Computed values

* a-Ge29Te23Se48: r2SCAN+rVV10 (remark: a learned potential made the glass) density 4.637 g/cm^3, elastic modulus 17.7 GPa, average atomic coordination 2.59, avg. bond length 2.467 Å, ΔE_f -0.116 eV per atom
* a-Sb5Te80Se15: r2SCAN+rVV10 (remark: a learned potential made the glass) density 5.631 g/cm^3, elastic modulus 18.8 GPa, average atomic coordination 2.30, avg. bond length 2.798 Å, ΔE_f 0.0896 eV per atom
* a-Ga25In18Sb25Te32: r2SCAN+rVV10 (remark: a learned potential made the glass) density 5.865 g/cm^3, elastic modulus 37.3 GPa, average atomic coordination 3.41, avg. bond length 2.798 Å, ΔE_f -0.166 eV per atom
* a-(In2O3)0.695(MgO)0.305: DFT-r2SCAN (remark: a learned potential made the glass) static relative permittivity 16.0